According to HSEsol, cubic TlCdF$_3$ (thallium cadmium fluoride) (Pm-3m, cubic) has a theoretical least direct gap of 5.40 eV, a density of 7.38 g/cm³ and an energy above competing phases of 8 meV/atom. In experiments on it, the density is 7.309 g/cm³ (perovskite (cubic), 298 K, X-ray).

According to r²SCAN+rVV10, triclinic Ga$_2$Si$_4$O$_{11}$ (P1, triclinic) has a volume of 13.1 Å³ per atom.